First-principles data

r²SCAN run on NbRu3Al2 (P4/mmm) finished: niobium electric field gradient (Vzz) = 1.96 ×10²¹ V/m², electric field gradient asymmetry η at the niobium nucleus = 0.00, magnitude of e²qQ/h at the Nb site = 15.2 MHz, position of the highest-frequency peak in the niobium NQR spectrum = 2.53 MHz, aluminum electric field gradient (Vzz) = -0.37 ×10²¹ V/m², electric field gradient asymmetry η at the aluminum nucleus = 0.00
r2SCAN+U+rVV10 run on BiMn2I8 (C2/m, no. 12) finished: bismuth electric field gradient (Vzz) = 4.55 ×10²¹ V/m², electric field gradient asymmetry η at the bismuth nucleus = 0.18, magnitude of e²qQ/h at the Bi site = 46.5 MHz, position of the highest-frequency peak in the bismuth NQR spectrum = 7.72 MHz, manganese electric field gradient (Vzz) = -1.70 ×10²¹ V/m², electric field gradient asymmetry η at the manganese nucleus = 0.98
r²SCAN run on Ti2Mn2Rh2GaAl (P-4m2) finished: gallium electric field gradient (Vzz) = -1.23 ×10²¹ V/m², electric field gradient asymmetry η at the gallium nucleus = 0.65, magnitude of e²qQ/h at the Ga site = 5.09 MHz, position of the highest-frequency peak in the gallium NQR spectrum = 2.72 MHz, aluminum electric field gradient (Vzz) = -0.46 ×10²¹ V/m², electric field gradient asymmetry η at the aluminum nucleus = 0.26
r²SCAN run on Cr3Pd12Al (P4/mmm) finished: aluminum electric field gradient (Vzz) = -0.24 ×10²¹ V/m², electric field gradient asymmetry η at the aluminum nucleus = 0.00, magnitude of e²qQ/h at the Al site = 0.853 MHz, position of the highest-frequency peak in the aluminum NQR spectrum = 0.256 MHz